## strontium lead oxide (SrPbO₂) (space group P2₁/m, monoclinic)
DFT (r2SCAN) results
clamped-ion permittivity ε_∞ computed with the r2SCAN functional: 4.56